Within vdW-DF-C09, SrPbCdO2Br2 [Cm] is found to have an energy of formation of -1.99 eV per atom.